[Cu(H2PO4)2(H2O)]⁻(aq), trigonal planar, singlet, ligand bound by 2 phosphoryl O, protonated at phosphoryl O ×4; ligand, in any protonation state: phosphate
functional: ωB97M-V/SMD//B3LYP-D4 with no outer waters
HOMO eigenvalue: -8.611 eV
LUMO energy level (E_LUMO, potentially a diffuse state): 0.594 eV
implicit-solvent free energy of solvation: -318.8 kJ mol⁻¹
electric dipole moment with respect to the center of mass: 12.14 D

(10-10) surface of GaN with one NH2 group bonded to each outermost gallium and one hydrogen atom to each outermost nitrogen, band of the Ga-N stretch of NH2 bonded to Ga (one mode per cell) at the reacting site after the step N-H* + SiMe3(NMe2) → N-SiMe3* + HNMe2, A_cell = 1.0 nm²
functional: DFT-PBEsol
remark: not checked against measurements; another conformer than in r2SCAN+rVV10; the product may have lower forms
infrared intensity I⊥ (per cell, field perpendicular to the surface plane): 7.9 km/mol